Relaxed structures from a DFT study of an In vacancy near the interface of Al2O3 on In-terminated InP(001)

They can include metastable forms and reference structures, such as a clean host or a free molecule. Learned potentials proposed many of the starting structures, and made any amorphous part.

A periodic cell (Al58H2In55O98P48, charge +3), relaxed in r2SCAN:
261
Lattice="11.8136 0 0 0 11.8136 0 0.3338 0.4991 31.6408" pbc="T T T"
In 6.432 5.579 0.014
O 7.526 10.645 0.028
In 8.992 3.03 0.224
In 2.677 3.177 0.191
In 11.602 6.18 0.168
In 5.921 0.106 0.326
In 8.767 9.108 0.571
In 2.876 9.125 0.95
P 4.445 4.66 1.53
P 7.353 1.73 1.684
P 10.286 4.624 1.745
P 7.263 7.404 1.737
P 10.492 10.701 1.71
P 1.432 1.634 1.841
P 1.363 7.401 1.836
P 4.491 10.663 2.022
In 8.89 0.228 3.135
In 5.841 3.22 3.128
In 11.767 3.151 3.215
In 3.046 6.043 3.188
In 8.805 6.07 3.241
In 11.742 9.082 3.2
In 5.931 8.972 3.281
In 2.889 0.275 3.391
P 4.461 1.746 4.737
P 10.295 1.692 4.724
P 1.512 4.597 4.675
P 7.329 4.601 4.723
P 4.399 7.558 4.75
P 10.305 7.57 4.695
P 7.439 10.528 4.658
P 1.432 10.504 4.76
In 5.934 0.186 6.137
In 11.837 6.101 6.128
In 11.766 0.21 6.197
In 2.953 3.168 6.219
In 8.826 3.151 6.196
In 5.901 6.1 6.211
In 2.928 9.053 6.214
In 8.865 9.063 6.185
P 10.35 4.633 7.625
P 4.441 10.543 7.636
P 1.466 1.68 7.667
P 7.375 1.654 7.671
P 4.425 4.637 7.702
P 1.457 7.565 7.671
P 7.38 7.597 7.667
P 10.31 10.535 7.692
In 2.957 0.199 9.123
In 5.921 3.148 9.148
In 11.822 3.188 9.143
In 8.885 6.112 9.109
In 5.885 9.062 9.146
In 11.79 9.053 9.146
In 8.826 0.185 9.179
In 2.95 6.125 9.164
P 4.438 1.673 10.6
P 10.337 1.691 10.589
P 1.46 4.687 10.646
P 7.405 4.658 10.593
P 10.343 7.548 10.63
P 4.436 7.579 10.646
P 1.485 10.521 10.582
P 7.324 10.531 10.658
In 11.816 0.196 12.046
In 3.013 3.219 12.049
In 8.894 3.195 12.064
In 5.957 6.121 12.131
In 2.912 9.037 12.102
In 8.797 8.984 12.081
In 5.837 0.195 12.165
In 11.849 6.177 12.203
P 1.494 1.75 13.43
P 10.311 10.475 13.432
P 7.389 1.738 13.498
P 4.5 4.623 13.58
P 10.347 4.647 13.602
P 4.304 10.519 13.609
P 7.373 7.58 13.685
P 1.485 7.673 13.723
In 8.851 11.987 14.867
In 2.776 0.25 15.024
In 11.842 3.132 15.008
In 5.96 3.142 15.106
In 3.11 6.176 15.101
In 8.913 6.07 15.179
In 5.811 9.108 15.16
In 11.673 9.134 15.17
P 10.681 1.253 16.3
P 4.654 1.327 16.399
P 1.704 4.501 16.424
P 7.26 10.777 16.444
P 0.481 11.462 16.417
P 7.541 4.436 16.68
P 10.429 7.541 16.667
P 4.451 7.606 16.686
In 3.081 2.752 17.681
In 8.858 9.17 17.659
In 6.344 6.439 17.915
In 9.016 2.691 18.128
O 1.35 7.887 18.156
In 1.409 5.924 18.48
In 6.008 12.103 18.542
O 7.29 8.135 18.61
In 1.032 11.808 18.839
O 1.522 2.009 18.869
H 10.136 3.648 19.001
O 7.788 1.33 19.147
O 4.419 3.304 19.145
O 2.359 10.318 19.356
O 8.561 10.289 19.426
Al 1.215 8.826 19.617
O 4.201 0.673 19.732
O 3.285 5.951 19.667
O 5.549 10.256 19.794
O 6.009 5.863 19.93
Al 7.073 9.31 19.943
O 11.319 9.359 19.882
O 0.723 4.616 19.953
Al 4.584 4.806 19.983
Al 1.094 2.928 20.308
Al 3.839 10.81 20.284
Al 10.079 10.712 20.391
O 11.565 11.766 20.4
Al 4.33 2.215 20.773
O 11.918 7.108 20.764
Al 7.931 1.409 20.985
O 11.371 2.505 21.026
O 2.364 8.393 20.979
O 6.211 2.148 21.092
Al 3.079 6.841 21.172
O 2.588 2.952 21.262
O 9.48 0.493 21.396
Al 0.441 5.571 21.412
O 7.14 8.258 21.4
Al 6.198 6.725 21.521
Al 10.961 8.408 21.511
O 8.49 3.095 21.64
O 4.754 4.026 21.567
O 9.563 9.618 21.679
Al 11.309 0.882 21.965
O 3.176 10.673 21.985
Al 10.213 3.31 22.127
Al 6.659 3.675 22.091
O 4.544 6.923 22.122
O 2.127 5.673 22.15
O 7.246 11.936 22.15
O 4.226 1.178 22.355
O 10.899 4.936 22.368
O 6.926 5.444 22.516
Al 2.149 9.287 22.541
O 1.215 0.94 22.612
Al 3.053 4.095 22.621
O 9.845 7.431 22.634
O 0.346 9.186 22.632
Al 8.446 8.603 22.715
Al 5.901 1.066 22.813
Al 8.886 11.53 23.064
Al 2.815 12.118 23.053
O 10.919 2.306 23.424
O 10.769 11.54 23.362
O 6.455 2.69 23.543
Al 10.253 6.061 23.635
O 2.843 8.129 23.736
O 1.581 3.768 23.781
O 4.148 4.79 23.855
O 8.48 9.994 23.918
Al 1.052 2.077 24.007
Al 3.782 6.595 23.962
O 7.573 7.704 24.049
Al 11.78 10.288 23.994
O 8.726 1.156 24.179
Al 7.304 5.987 24.199
O 1.811 10.418 24.215
O 8.955 5.176 24.415
O 6.06 0.468 24.577
O 2.765 1.308 24.558
O 11.724 6.399 24.577
Al 7.228 1.787 24.822
Al 1.163 5.133 24.893
O 5.238 6.83 24.939
Al 10.246 1.616 25.073
Al 2.406 9.034 25.208
Al 8.149 8.95 25.345
O 12.032 1.479 25.435
Al 5.024 4.728 25.399
O 6.79 4.802 25.409
O 2.618 5.962 25.401
O 10.997 9.569 25.401
O 6.339 9.588 25.657
O 9.442 7.576 25.769
Al 8.499 4.119 25.89
Al 11.387 7.798 25.868
O 10.166 3.307 25.952
Al 5.982 11.274 26.021
Al 3.645 1.52 26.069
O 4.562 3.101 26.131
Al 5.397 8.17 26.105
O 7.741 2.513 26.299
O 1.27 8.355 26.348
O 3.736 8.837 26.324
O 9.699 0.449 26.483
O 1.016 4.333 26.484
O 4.494 11.902 26.736
Al 10.285 10.513 26.886
Al 0.708 1.028 27.03
O 8.625 9.688 26.962
Al 2.636 5.148 27.146
O 4.527 5.428 27.082
Al 11.366 3.614 27.231
Al 9.4 6.606 27.237
O 11.159 6.553 27.181
O 12.056 11.208 27.221
O 2.34 1.557 27.312
O 6.629 7.529 27.319
O 8.71 5.01 27.442
O 6.848 12.078 27.373
Al 8.372 1.21 27.559
Al 2.63 8.182 27.728
Al 4.82 3.742 27.887
O 11.484 2.034 28.076
O 2.009 6.503 28.115
Al 5.613 6.371 28.308
Al 7.846 8.757 28.33
O 3.073 3.89 28.412
O 10.895 9.377 28.396
Al 5.306 0.501 28.473
Al 0.356 6.149 28.527
O 4.268 7.741 28.489
O 4.845 2.181 28.605
O 6.245 4.635 28.622
O 8.972 7.389 28.713
O 8.775 2.613 28.76
O 11.646 4.474 28.816
O 2.016 9.602 28.825
Al 0.403 10.429 28.768
Al 3.03 2.023 28.929
Al 7.969 4.189 28.898
O 6.473 9.721 29.011
O 9.031 12.012 29.015
O 3.638 12.041 29.31
Al 10.389 1.313 29.359
Al 10.202 8.321 29.703
Al 5.269 8.61 29.657
O 11.645 7.127 29.811
O 11.65 11.782 29.84
O 8.742 9.468 29.914
Al 3.022 10.576 29.937
Al 7.76 11.008 29.86
O 6.34 12.171 29.937
O 6.081 7.056 29.996
O 1.726 2.222 30.173
Al 0.479 3.495 30.154
O 8.133 4.748 30.625
O 4.195 9.476 30.7
O 10.853 2.482 30.75
H 4.301 2.806 31.001
O 1.22 4.712 31.223
O 2.052 10.875 31.375
O 10.466 8.271 31.511
In 0.727 0.65 31.612

A periodic cell (Al58H2In55O98P48, charge +3), relaxed in r2SCAN:
261
Lattice="11.8136 0 0 0 11.8136 0 0.3338 0.4991 31.6408" pbc="T T T"
In 0.508 0.138 0.062
In 8.976 3.063 0.148
O 7.908 10.873 0.12
In 2.755 3.321 0.217
In 11.508 6.296 0.16
In 6.066 0.038 0.44
In 8.924 9.233 0.91
In 2.925 9.072 0.977
P 4.519 4.756 1.536
P 7.41 1.781 1.7
P 10.287 4.646 1.689
P 1.548 1.713 1.809
P 1.355 7.398 1.839
P 7.309 7.487 1.753
P 10.653 10.782 1.851
P 4.54 10.621 2.024
In 5.891 3.276 3.124
In 8.965 0.303 3.178
In 11.816 3.187 3.164
In 3.062 6.061 3.199
In 8.84 6.086 3.23
In 0.046 9.101 3.292
In 2.971 0.316 3.365
In 5.967 8.978 3.35
P 4.543 1.765 4.723
P 10.37 1.76 4.739
P 1.547 4.603 4.671
P 7.382 4.63 4.728
P 10.361 7.569 4.696
P 7.504 10.558 4.663
P 4.419 7.565 4.774
P 1.552 10.542 4.783
In 6.004 0.212 6.131
In 0.071 6.104 6.124
In 11.838 0.228 6.163
In 3.001 3.16 6.182
In 8.88 3.186 6.2
In 5.942 6.108 6.202
In 2.998 9.072 6.246
In 8.928 9.074 6.165
P 1.528 1.677 7.667
P 7.441 1.671 7.687
P 4.474 4.621 7.683
P 10.408 4.648 7.653
P 1.505 7.569 7.684
P 7.437 7.606 7.658
P 10.387 10.546 7.671
P 4.516 10.567 7.657
In 3.006 0.193 9.108
In 8.924 0.201 9.141
In 11.853 3.143 9.116
In 5.962 3.155 9.125
In 2.983 6.076 9.115
In 8.93 6.128 9.089
In 5.971 9.085 9.115
In 11.847 9.059 9.123
P 4.483 1.668 10.616
P 10.408 1.666 10.645
P 1.515 4.612 10.635
P 7.478 4.637 10.592
P 4.491 7.553 10.572
P 10.381 7.576 10.642
P 1.509 10.543 10.611
P 7.441 10.536 10.639
In 6.006 6.125 12.013
In 2.976 8.997 11.967
In 6.003 0.254 12.07
In 2.961 3.084 12.056
In 8.945 3.18 12.069
In 11.833 6.064 12.081
In 8.911 9.056 12.087
In 11.859 11.987 12.123
P 4.442 10.483 13.43
P 4.567 4.571 13.482
P 1.51 1.665 13.645
P 7.492 1.732 13.589
P 10.414 4.594 13.65
P 7.459 7.516 13.63
P 1.465 7.642 13.576
P 10.342 10.523 13.616
In 2.774 5.825 14.61
In 6.248 9.402 14.739
In 2.995 11.873 14.951
In 8.968 0.287 15.096
In 5.907 3.08 15.058
In 9.021 6.113 15.143
In 11.638 8.925 15.124
In 11.735 3.015 15.169
P 4.701 1.284 16.411
P 1.761 4.441 16.431
P 1.373 10.529 16.43
P 7.335 10.736 16.528
P 7.513 4.49 16.565
P 10.48 1.491 16.796
P 10.483 7.38 16.812
In 8.891 9.121 17.628
In 3.113 2.64 17.661
P 2.512 9.296 17.917
In 8.91 2.896 18.2
In 6.985 6.22 18.216
O 1.48 7.982 18.247
In 1.48 5.846 18.411
In 0.484 11.99 18.399
In 6.048 0.309 18.477
O 7.196 8.171 18.616
O 1.5 1.97 18.828
O 4.397 3.412 19.103
O 7.715 1.418 19.188
O 1.926 10.144 19.155
H 9.446 4.098 19.325
O 8.504 10.303 19.393
O 3.287 6.047 19.619
O 4.249 0.797 19.698
Al 0.865 8.654 19.84
O 0.737 4.609 19.922
O 11.038 9.282 19.899
Al 4.572 4.892 19.97
O 6.041 5.876 20.011
Al 7.075 9.357 19.989
O 5.656 10.438 20.029
Al 1.101 2.886 20.282
O 11.497 11.723 20.271
Al 9.952 10.745 20.385
Al 4.355 2.349 20.677
O 11.83 7.142 20.688
Al 4.294 11.279 20.872
Al 7.876 1.451 21.001
O 11.355 2.501 20.987
O 2.23 8.343 20.978
O 6.15 2.217 21.162
Al 3.04 6.85 21.181
O 2.598 2.88 21.264
O 9.442 0.528 21.363
Al 0.374 5.578 21.363
O 7.093 8.266 21.415
Al 10.765 8.421 21.548
O 4.666 4.084 21.55
Al 6.155 6.751 21.615
O 8.443 3.103 21.724
O 9.422 9.682 21.717
Al 11.291 0.853 21.886
O 3.053 10.581 21.956
Al 10.191 3.303 22.121
O 2.057 5.656 22.08
O 4.486 6.926 22.122
Al 6.649 3.692 22.184
O 7.221 11.966 22.157
O 4.295 0.761 22.262
O 10.826 4.965 22.319
Al 2.058 9.217 22.529
O 1.186 0.908 22.584
Al 2.991 4.108 22.605
O 6.845 5.454 22.593
O 9.732 7.425 22.61
O 0.245 9.159 22.599
Al 8.347 8.64 22.757
Al 5.901 1.038 22.913
Al 8.864 11.541 23.06
Al 2.694 11.956 23.137
O 10.744 11.525 23.276
O 10.917 2.318 23.408
O 6.358 2.673 23.611
Al 10.148 6.06 23.642
O 1.532 3.767 23.743
O 2.76 8.092 23.726
O 4.087 4.751 23.878
O 8.43 10.031 23.942
Al 1.002 2.073 23.966
Al 11.702 10.279 23.98
O 8.719 1.189 24.149
Al 3.728 6.567 24.051
O 7.526 7.73 24.052
O 1.758 10.405 24.174
Al 7.126 6.05 24.303
O 8.85 5.216 24.44
O 2.796 1.264 24.519
O 6.091 0.433 24.633
O 11.641 6.388 24.553
Al 7.229 1.771 24.871
Al 1.089 5.13 24.887
O 5.253 6.882 24.855
Al 10.218 1.653 25.094
Al 2.339 8.998 25.207
O 12.02 1.438 25.395
Al 4.981 4.493 25.39
O 6.71 4.755 25.423
O 2.532 5.982 25.375
Al 8.093 8.971 25.356
O 10.942 9.581 25.388
O 6.301 9.573 25.612
O 9.388 7.607 25.757
O 10.158 3.342 25.949
Al 8.463 4.151 25.909
Al 11.301 7.792 25.874
Al 3.652 1.375 26.091
O 4.586 2.922 26.131
Al 5.353 8.178 26.095
Al 6.035 11.235 26.108
O 7.76 2.537 26.294
O 1.188 8.341 26.333
O 3.667 8.78 26.302
O 0.99 4.286 26.447
O 9.669 0.484 26.465
O 4.509 11.787 26.762
O 8.546 9.746 26.928
Al 10.217 10.545 26.898
Al 0.697 0.991 27
O 4.453 5.301 26.978
Al 11.351 3.61 27.248
Al 2.578 5.084 27.159
O 11.063 6.544 27.181
O 6.568 7.436 27.214
O 12.015 11.183 27.216
O 2.342 1.44 27.308
Al 9.294 6.66 27.251
O 8.626 5.058 27.444
O 6.889 12.113 27.419
Al 8.387 1.298 27.613
Al 2.555 8.106 27.712
Al 4.782 3.633 27.901
O 11.48 2.009 28.03
O 1.893 6.446 28.085
Al 5.548 6.314 28.236
Al 7.646 8.868 28.289
O 3.039 3.792 28.365
O 4.153 7.56 28.437
O 10.782 9.435 28.409
O 4.849 2.064 28.627
O 6.142 4.615 28.612
Al 12.056 6.151 28.555
O 6.061 9.677 28.6
Al 5.351 12.161 28.565
O 8.825 7.485 28.676
O 8.58 2.685 28.779
O 11.645 4.448 28.819
O 1.973 9.533 28.812
Al 0.38 10.381 28.76
Al 7.87 4.257 28.915
Al 3.03 1.918 28.954
O 9.198 12.118 29.019
Al 10.627 1.248 29.424
O 3.653 11.947 29.351
Al 5.136 8.546 29.538
Al 10.005 8.411 29.691
O 11.463 7.137 29.8
O 8.456 9.552 29.789
O 6.075 7.079 29.899
O 11.776 11.732 29.877
Al 2.986 10.494 29.958
Al 8.041 11.223 30.014
O 6.431 12.018 30.027
O 1.705 2.166 30.142
Al 0.543 3.514 30.185
O 8.101 4.846 30.611
O 10.892 2.501 30.729
O 4.126 9.344 30.681
H 4.261 3.017 30.841
O 1.269 4.764 31.191
O 10.371 8.446 31.441
O 2.074 10.812 31.416
In 6.777 6.226 31.631

A periodic cell (Al58H2In55O98P48, charge +3), relaxed in r2SCAN:
261
Lattice="11.8136 0 0 0 11.8136 0 0.3338 0.4991 31.6408" pbc="T T T"
In 0.503 0.135 0.049
In 8.978 3.064 0.147
O 7.91 10.876 0.108
In 2.752 3.317 0.212
In 11.514 6.293 0.158
In 6.071 0.042 0.431
In 8.928 9.236 0.895
In 2.926 9.075 0.971
P 4.527 4.741 1.546
P 7.422 1.775 1.704
P 10.3 4.641 1.692
P 7.325 7.477 1.748
P 1.559 1.701 1.807
P 1.367 7.392 1.842
P 10.662 10.774 1.852
P 4.553 10.614 2.019
In 5.91 3.27 3.135
In 8.982 0.3 3.183
In 11.836 3.182 3.165
In 3.081 6.061 3.204
In 8.858 6.084 3.234
In 5.987 8.972 3.345
In 0.062 9.098 3.296
In 2.99 0.311 3.367
P 4.567 1.753 4.734
P 10.394 1.754 4.745
P 1.573 4.595 4.676
P 7.409 4.622 4.741
P 10.388 7.56 4.708
P 7.527 10.548 4.668
P 4.448 7.558 4.782
P 1.576 10.534 4.793
In 6.037 0.205 6.143
In 0.108 6.098 6.135
In 11.867 0.227 6.173
In 3.032 3.158 6.191
In 8.913 3.181 6.214
In 5.973 6.104 6.213
In 8.958 9.071 6.173
In 3.033 9.067 6.259
P 1.562 1.673 7.68
P 7.481 1.658 7.707
P 4.511 4.611 7.7
P 10.45 4.639 7.669
P 1.555 7.551 7.704
P 7.474 7.6 7.671
P 10.421 10.54 7.685
P 4.558 10.557 7.677
In 3.047 0.192 9.117
In 6.001 3.145 9.143
In 11.902 3.144 9.14
In 8.976 6.125 9.099
In 6.021 9.079 9.139
In 11.895 9.055 9.126
In 8.965 0.192 9.17
In 3.037 6.065 9.15
P 4.519 1.661 10.64
P 7.532 4.625 10.6
P 4.56 7.541 10.609
P 10.435 7.574 10.648
P 1.567 10.527 10.62
P 10.469 1.651 10.671
P 1.567 4.6 10.679
P 7.49 10.521 10.683
In 6.091 6.114 12.046
In 3.036 8.991 11.989
In 6.024 0.235 12.095
In 3.014 3.07 12.111
In 9 3.172 12.077
In 11.897 6.092 12.102
In 8.991 9.047 12.121
In 11.931 11.969 12.139
P 4.612 4.598 13.505
P 4.487 10.454 13.492
P 7.525 1.729 13.582
P 10.481 4.598 13.648
P 1.522 7.667 13.612
P 1.595 1.591 13.702
P 7.577 7.485 13.675
P 10.435 10.511 13.657
In 2.841 5.872 14.677
In 6.332 9.363 14.745
In 5.95 3.09 15.048
In 8.971 0.246 15.062
In 11.838 3.04 15.134
In 3.078 11.819 15.083
In 9.161 6.099 15.215
In 11.77 8.978 15.208
P 4.819 1.275 16.436
P 1.877 4.357 16.408
P 7.425 10.675 16.539
P 7.54 4.519 16.554
P 10.398 1.623 16.706
P 1.404 10.565 16.688
P 10.676 7.379 16.89
O 2.544 7.786 17.543
In 3.187 2.543 17.724
In 9.007 9.083 17.664
In 8.882 2.973 18.223
In 6.977 6.178 18.248
P 2.141 9.142 18.199
In 0.212 0.44 18.292
In 1.63 5.875 18.306
In 6.131 0.295 18.505
O 7.345 8.102 18.646
O 1.46 2.036 18.791
O 3.292 9.917 18.894
O 7.781 1.428 19.178
O 4.41 3.357 19.159
H 9.466 4.169 19.326
O 8.527 10.324 19.367
O 4.223 0.723 19.679
O 3.282 6.024 19.679
O 0.722 4.696 19.856
O 10.938 9.28 19.948
O 5.735 10.39 19.886
Al 4.547 4.837 20.023
O 6.012 5.851 20.023
Al 0.699 8.561 19.956
Al 7.137 9.33 19.968
Al 1.075 2.973 20.235
O 11.512 11.715 20.215
Al 4.027 10.861 20.255
Al 9.926 10.784 20.397
O 11.733 7.147 20.745
Al 4.33 2.236 20.767
O 11.332 2.539 20.934
Al 7.883 1.474 21.001
O 2.181 8.381 20.964
O 6.178 2.219 21.116
O 2.544 2.961 21.217
Al 3.009 6.873 21.21
O 9.457 0.552 21.336
Al 0.353 5.576 21.35
O 7.068 8.266 21.417
O 4.669 4.053 21.6
Al 6.132 6.749 21.614
Al 10.67 8.463 21.621
O 8.442 3.127 21.703
O 9.338 9.737 21.745
O 3.077 10.667 21.823
Al 11.285 0.891 21.868
Al 10.178 3.321 22.102
O 2.018 5.679 22.094
O 4.468 6.943 22.121
O 7.227 11.977 22.138
Al 6.618 3.699 22.166
O 4.215 1.127 22.306
O 10.8 4.982 22.314
O 1.175 0.945 22.53
Al 2.061 9.31 22.53
Al 2.972 4.106 22.604
O 6.826 5.464 22.597
O 12.035 9.191 22.556
O 9.666 7.453 22.651
Al 8.268 8.663 22.79
Al 5.87 1.052 22.853
Al 8.852 11.522 23.044
Al 2.768 12.119 22.964
O 10.742 11.526 23.241
O 10.907 2.312 23.369
O 6.378 2.677 23.587
Al 10.115 6.067 23.649
O 1.513 3.764 23.743
O 2.751 8.109 23.684
O 4.051 4.768 23.885
Al 0.999 2.06 23.964
O 8.395 10.041 23.973
Al 11.702 10.296 23.972
O 8.716 1.174 24.128
Al 3.703 6.579 24.059
O 7.478 7.739 24.079
O 1.741 10.377 24.127
Al 7.089 6.053 24.312
O 8.82 5.224 24.444
O 2.724 1.239 24.51
O 11.614 6.395 24.545
O 6.06 0.429 24.59
Al 7.218 1.755 24.831
Al 1.068 5.136 24.874
O 5.225 6.888 24.866
Al 10.196 1.651 25.077
Al 2.316 8.996 25.18
O 11.986 1.431 25.379
Al 4.955 4.477 25.38
O 6.681 4.751 25.427
O 2.498 6.007 25.372
Al 8.065 8.972 25.381
O 10.926 9.587 25.369
O 6.278 9.576 25.634
O 9.369 7.612 25.761
O 10.139 3.341 25.93
Al 8.435 4.142 25.898
Al 11.279 7.797 25.869
Al 3.611 1.363 26.061
O 4.549 2.909 26.117
Al 5.328 8.18 26.109
Al 6.002 11.248 26.074
O 7.742 2.519 26.263
O 1.167 8.345 26.319
O 3.64 8.786 26.283
O 0.969 4.289 26.435
O 9.65 0.478 26.45
O 4.481 11.79 26.742
O 8.536 9.741 26.945
Al 10.201 10.543 26.89
Al 0.67 0.988 26.983
O 4.429 5.289 26.969
Al 11.33 3.609 27.234
Al 2.555 5.082 27.152
O 11.046 6.542 27.174
Al 9.276 6.653 27.248
O 6.563 7.429 27.211
O 11.993 11.179 27.207
O 2.315 1.432 27.295
O 8.61 5.048 27.436
O 6.862 12.106 27.399
Al 8.366 1.286 27.59
Al 2.536 8.108 27.69
Al 4.757 3.623 27.888
O 11.459 2.007 28.017
O 1.88 6.448 28.08
Al 5.536 6.3 28.22
Al 7.641 8.858 28.3
O 3.013 3.784 28.355
O 4.149 7.564 28.401
O 10.775 9.421 28.401
Al 12.042 6.146 28.544
O 4.828 2.06 28.623
O 6.126 4.6 28.594
O 6.064 9.663 28.625
Al 5.337 12.16 28.552
O 8.815 7.472 28.682
O 8.565 2.671 28.757
O 11.635 4.441 28.808
O 1.956 9.529 28.802
Al 0.365 10.378 28.751
Al 3.009 1.905 28.936
Al 7.854 4.241 28.904
O 9.182 12.105 29
O 3.64 11.934 29.336
Al 10.605 1.245 29.41
Al 5.121 8.528 29.533
Al 10.005 8.4 29.689
O 11.448 7.117 29.8
O 8.459 9.54 29.8
O 6.042 7.051 29.898
Al 2.973 10.482 29.947
O 11.758 11.73 29.868
Al 8.03 11.213 30.002
O 6.422 12.018 30.017
O 1.696 2.156 30.136
Al 0.536 3.507 30.172
O 8.089 4.828 30.603
O 10.88 2.498 30.717
O 4.104 9.323 30.671
H 4.263 3.042 30.824
O 1.264 4.753 31.185
O 10.39 8.453 31.438
O 2.07 10.809 31.41
In 6.77 6.211 31.627
